DFT results

Q: What does LAK give for YScTa2O8 (P1, #1) (remark: doubtful: it includes the strain energy of another functional's geometry)?
A: The energy of mixing ΔE_mix (reference states: YTaO4 and ScTaO4, both in space group P21) is 8.206 meV per atom.